{"compound": "tetragonal SrTiO3", "system": "Ir substituting for Ti (Ir_Ti), charge +2, spin 3/2, about C1 symmetry, nucleus: Ir with 6 O at 1.89 to 1.92 Å, part of the defect and with the most spin", "method": "DD-PBE0 on HSE06 geometries", "remark": "transition-metal guests' couplings missed their lab check; some of the distortion may be the host's own; the orbital term is left out, and may be large; the isotropic part lacks core polarization", "anisotropic ¹⁹³Ir hyperfine constant b (A∥ = a + 2b) [MHz]": 0.05}
{"compound": "dissociation of adsorbed NH3 into adsorbed NH2 and H on Al/Co-terminated CoAl(110) with 3.3 preadsorbed I atoms per nm²", "system": "0.91 nm² surface supercell", "method": "harmonic transition-state theory on RPBE//rev-vdW-DF2", "base-10 logarithm of the forward reaction rate constant in s⁻¹ at 200 °C": 3.1, "base-10 logarithm of the forward reaction rate constant in s⁻¹ at 300 °C": 4.8, "base-10 logarithm of the forward reaction rate constant in s⁻¹ at 400 °C": 5.9, "300 °C reverse rate constant per site at unit coverages, log10(k/s⁻¹)": 0.9}
{"compound": "bare RuO2(110)", "system": "ordered monolayer of the carboxylic acid C9H18O2 (R-COOH → RCOO* + H*, R = octyl, H* on a surface anion)", "method": "optB88-vdW on rev-vdW-DF2 geometries", "remark": "not checked against measurements; r2SCAN+rVV10's magnetism here may be an artefact; a small difference, which magnifies errors; at one density or more, not every molecule is bonded to the surface; at one density or more, protons moved, so the layer isn't quite the equation's product; at one density or more, without spin, though the layer may be magnetic", "ΔE per added molecule (3.40 → 5.10 molecules/nm², ΔE < 0 favorable) [eV]": -1.8}
{"compound": "near-interfacial V_O defect with one H atom added, a-HfO2 on a-Al2O3", "system": "at a depth of 1.9 Å in amorphous HfO2 from interface 1", "method": "DFT (r2SCAN)", "remark": "one site in one model; the passivant doesn't stay bonded at the defect; this method missed its lab check", "relaxed O-H bond length, charge +3 [Å]": 0.965, "O-H stretch harmonic vibrational frequency in the +3 charge state [1/cm]": 3712, "anharmonic O–H stretching frequency, charge state +3 [1/cm]": 3512, "harmonic O–deuterium stretch wavenumber, q = +3 [1/cm]": 2702, "O-D stretch frequency including anharmonicity, defect charge +3 [1/cm]": 2596}
{"compound": "Ge(110), with one H on each top Ge atom", "system": "etch step (*Ge)(*GeH)2GeH + N2O(g) → (*GeH)2GeH-O-*Ge + N2(g) (N2O inserting O into the Ge-Ge back bond), 1.36 nm² cell", "method": "RPBE//r2SCAN+rVV10", "remark": "r2SCAN+rVV10 missed its lab check on barriers", "E_act (adsorbed reactants → TS) [eV]": 2.56, "barrier height relative to the separated reactants [eV]": 2.60, "E(TS) − E(adsorbed products) [eV]": 4.53, "largest forward energy span between any two states of the reaction profile, including desorption [eV]": 2.60}
{"compound": "amorphous Ga2O3", "system": "Ga atom (bonded to 4 O; 3.78 Å from the defect) at an O vacancy (charge +2; the missing O was bonded to 2 Ga; nearest metals Ga at 2.5 Å, Ga at 2.9 Å, Ga at 3.2 Å, Ga at 3.4 Å and Ga at 3.6 Å)", "method": "HSE06 on r2SCAN geometries", "remark": "such values missed their lab check; a learned potential made the glass; includes a lasting rearrangement of the glass", "NQCC C_Q for Ga-71 [MHz]": -18.4}
{"compound": "a-InGaZnO4 at a low density of 5.24 g/cm³", "system": "O atom (bonded to 2 In and 1 Zn; 2.79 Å from the defect) at an O vacancy with one H 3.1 Å away (charge -1; as H on metal; the missing O was bonded to 1 In, 2 Ga and 1 Zn; the metals nearest to the vacant site are Zn at 1.6 Å, In at 2.0 Å, Ga at 2.3 Å, In at 3.2 Å and Ga at 3.4 Å)", "method": "LAK on r2SCAN geometries", "remark": "such values missed their lab check; a learned potential made the glass; it may ionize in a larger cell; metals trap two of the electrons, and in HSE06 such forms are almost never as stable as charge +1", "¹⁷O quadrupole coupling C_Q (eQV_zz/h) [MHz]": 3.98}
{"compound": "fully H-terminated Si(110) surface dosed with a further 6.4 H atoms per nm²", "system": "recoil ejection of H from the surface, 1.25 nm² slab at 0 K, outermost H with 1 bond to substrate Si, launched at 4.058 eV along the outward normal, single run", "method": "r2SCAN molecular dynamics", "normal translational energy E_n of H at time 2.03 fs [eV]": 2.92, "normal translational energy E_n of H at time 4.65 fs [eV]": 1.39, "normal translational energy E_n of H at time 8.53 fs [eV]": 0.61, "normal translational energy E_n of H at time 13.98 fs [eV]": 0.30}
{"compound": "interstitial H in amorphous In-Ge oxide (In:Ge = 5:1)", "system": "mean over sites, Fermi level at the conduction band minimum, against ½H2", "method": "HISS", "remark": "a learned potential made the glass; not checked against measurements; some of its traps are shallow in r2SCAN, and may ionise in a larger cell", "E_form, charge state -1 [eV]": 0.45}
{"compound": "cubic In2O3", "system": "Se substituting for O (Se_O), total magnetic moment 1 μB for q = +1 and 0 μB for q = 0", "method": "HISS", "remark": "one charge is never the lowest (negative U); such values missed their lab check", "Franck–Condon relaxation energy in charge state +1 after a vertical transition from charge state 0 [eV]": 1.04, "Huang–Rhys factor in charge state +1, starting from the geometry of charge state 0": 46, "effective mode energy in charge state +1, one-dimensional +1/0 configuration coordinate [meV]": 19, "Franck–Condon relaxation energy in charge state 0 after a vertical transition from charge state +1 [eV]": 1.49, "Huang–Rhys factor in charge state 0, starting from the geometry of charge state +1": 60, "effective mode energy in charge state 0, one-dimensional +1/0 configuration coordinate [meV]": 22}
{"compound": "monoclinic HfO2", "space_group": "P21/c", "system": "Hg on Hf's site, charge -1, spin 1/2, about C1 symmetry, nucleus: O with 3 Hf at 2.13 to 2.20 Å and 1 Hg at 2.36 Å, 2.66 Å from the atom with the most spin", "method": "PBEsol on HSE06 geometries", "¹⁷O hyperfine coupling (A_xx + A_yy + A_zz)/3 [MHz]": -14.2, "¹⁷O anisotropic HFCC A_aniso (A∥ = A_iso + 2A_aniso) [MHz]": -14.1, "electric quadrupole interaction constant eQV_zz/h of O-17 [MHz]": -2.08, "N↑ − N↓ in the atom's Voronoi cell [electrons]": 0.090}
{"compound": "hexagonal La2O3", "system": "Zr–Si complex (Zr_La–Si_La), charge +2, C1 but nearly Cs symmetry, local vibrational mode: the 3rd highest of 4 found about its light atoms, mainly a stretch of O-Si", "method": "PBEsol at r2SCAN's lattice", "remark": "its lab check passed, but had no case like this", "vibrational frequency in the harmonic approximation [1/cm]": 792}
{"compound": "gas-phase dissociative electron attachment e⁻ + WCl5(NEt2) → WCl5 + NEt2⁻", "method": "PBE0-D3(BJ)//ωB97X-D3(BJ)", "remark": "not checked against measurements", "thermodynamic energy threshold E_thr at 0 K [eV]": 1.50}
{"compound": "F at an interstitial site in amorphous In-Ga-Zn oxide (In:Ga:Zn = 1:4:1 at. ratio)", "system": "site where it relaxes to a fluoride ion in the -1 charge state, F coordinated to Ga (1.90 Å) and In (2.19 Å), Fermi level at the CBM, relative to ½F2", "method": "DFT (r2SCAN)", "remark": "a learned potential made the glass; not checked against measurements; one site in one model; includes a lasting rearrangement of the glass", "E_form, charge state -1 [eV]": -3.83}
{"compound": "elementary step MoOBr* → MoBr* + O* on the O-precovered (8.9 per nm²) Si-terminated Mo3Si(110) surface", "system": "1.35 nm² surface supercell", "method": "r2SCAN+rVV10//rev-vdW-DF2", "remark": "the same calculation in rev-vdW-DF2 missed its lab check on clean surfaces' barriers; the layer has a lower arrangement that the search missed; the layer rearranges into a higher form than its reference, and a lower one may exist", "transition-state destabilisation relative to the clean surface, both energies referenced to the gas (positive = less stable) [eV]": -0.06}
{"compound": "zinc-blende InP", "system": "Si substituting for P (Si_P), charge 0, spin 1/2, about Cs symmetry, nucleus: In with 4 P at 2.56 to 2.57 Å, 6.47 Å from the atom with the most spin, mean of 2 alike", "method": "PBEsol on HSE06 geometries", "remark": "sensitive to the k-mesh; the isotropic part lacks core polarization", "A_iso(¹¹⁵In) [MHz]": -8.53, "axial component of the ¹¹⁵In hyperfine tensor, (A∥ − a_iso)/2 [MHz]": 5.34}
{"compound": "(11-20)-oriented 4H-SiC with an otherwise H-saturated surface", "system": "reaction SiH2Cl* + H* → SiH2* + HCl(g) (elimination from an adsorbed fragment; the group's Cl leaves with the other site's H) at two bonded surface atoms (Si-SiH2Cl and C-H), 1.07 nm² surface cell", "method": "r2SCAN+rVV10", "remark": "its k-points omit Γ, so the gap may be too wide; the reference surface relaxed to a lower form", "calculated thin-slab band gap with surface states for the starting surface [eV]": 3.90, "calculated HOMO–LUMO gap of the thin slab at the TS (including surface states) [eV]": 3.49, "calculated thin-slab band gap with surface states for the product surface after any gaseous product has desorbed [eV]": 3.39}
{"compound": "γ-InSe (R3m) with P on 2% of the Se sites (3.4×10²⁰ cm⁻³)", "system": "bulk layered crystal, periodic array of neutral dopants, site beside 3 In (in its layer's lower half, along z), at the undoped r2SCAN+rVV10 lattice, site symmetry 3m", "method": "r2SCAN+rVV10", "remark": "not checked against measurements; another form is close in energy, and other methods may prefer it", "solute lattice expansion coefficient (linear strain per solute number density) [Å3]": -4.53, "calculated strain-induced band-gap shift (dopant lattice strain only) [eV]": -0.069}
{"compound": "a-Ga-Zn-O (cation ratio Ga:Zn = 1:2)", "system": "Ga atom (bonded to 4 O; 3.80 Å from the defect) at interstitial H (charge -1; as a hydroxyl; nearest metals Zn at 2.5 Å, Ga at 2.5 Å, Zn at 2.6 Å, Zn at 2.7 Å and Zn at 3.0 Å)", "method": "HSE06 on r2SCAN geometries", "remark": "such values missed their lab check; a learned potential made the glass; metals trap two of the electrons, and in HSE06 such forms are almost never as stable as charge +1; includes a lasting rearrangement of the glass", "NQCC C_Q for Ga-71 [MHz]": 16.9}
{"compound": "B on Si's site with added H near the interface of nitrided SiO2 on 4H-SiC(11-20)", "system": "4H-SiC side, 1.9 Å from interface no. 1", "method": "hybrid DFT (HSE06)", "remark": "one site in one model; not checked against measurements", "binding energy of H (positive for bound) referenced to the H interstitial 6.8 Å deep in 4H-SiC, E_F at the valence-band maximum of 4H-SiC [eV]": 2.28, "H binding energy, interstitial reference 6.8 Å into the 4H-SiC (positive = bound), E_F at the 4H-SiC midgap [eV]": 3.15, "energy gained by moving H from an interstitial site 6.8 Å into 4H-SiC to the bound site, E_F at the conduction-band edge of 4H-SiC [eV]": 0.48}
{"compound": "wurtzite GaN", "system": "Sc–Mn complex (Sc_Ga–Mn_Ga), charge +2, spin 1, about Cs symmetry, nucleus: Sc with 4 N at 2.04 to 2.14 Å, part of the defect, 3.18 Å from the atom with the most spin", "method": "r2SCAN on HSE06 geometries", "remark": "transition-metal guests' couplings missed their lab check", "Fermi contact hyperfine coupling of ⁴⁵Sc [MHz]": 9.80, "axial ⁴⁵Sc HFC parameter b (A_∥ = A_iso + 2b) [MHz]": 0.84}
{"compound": "gas-phase oxidative addition Pt(CH3)2(cod) + H2S → PtH(CH3)2(cod)(SH)", "system": "cod: 1,5-cyclooctadiene", "method": "PBE0-D3(BJ)//ωB97X-D3(BJ)", "remark": "the same calculation in ωB97M-V missed its lab check on activation energies; part of the path wasn't followed, so the barrier may be higher", "activation enthalpy ΔH‡ at 298 K for the singlet pathway from isolated reactants [kJ/mol]": 83.7}
{"compound": "Sr5Ti4O13:Pb (Ruddlesden-Popper structure, 2 Pb in place of Sr per 2 f.u.)", "system": "lowest-energy arrangement among those sampled, no residual stress, space group P-1, a ≤ b on the ideal RP lattice, single domain, 0 K, constant-strain conditions", "method": "r2SCAN+rVV10 with PBEsol's Born charges and ε∞", "remark": "this method missed its lab check; functionals disagree over twofold along one direction", "directionally averaged static relative permittivity ε_r": 212, "static dielectric constant ε_0 in the a direction": 374, "static dielectric constant along b": 153, "c-axis static dielectric constant": 108}
{"compound": "nitrogen diffusion along the (11-22)[1-100] symmetric tilt grain boundary in hexagonal close-packed ruthenium", "method": "DFT (r2SCAN)", "remark": "this method missed its lab check", "activation enthalpy of diffusion in the [1-100] direction, including any defect formation enthalpy [eV]": 1.07, "activation enthalpy of diffusion in the [11-2-3] direction, including any defect formation enthalpy [eV]": 0.92, "minimum activation energy over directions, referenced to bulk diffusion [eV]": -0.09, "lowest grain-boundary diffusion activation energy relative to bulk, including the segregation energy [eV]": -0.75}